Computed values

1. Cu2SiGeO6 (Pmm2): SOGGA (remark: doubtful: it includes the strain energy of another functional's geometry) ΔE_mix vs. Pmma CuSiO3 and Pmma CuGeO3 19.73 meV/atom